First-principles data

According to PBE0-D3(BJ)//ωB97X-D3(BJ), the Ru(CO)3⁻ + PF3 channel of dissociative attachment to Ru(CO)3(PF3) in the gas phase (remark: not checked against measurements) has a thermochemical threshold Eth(0 K) of -0.06 eV.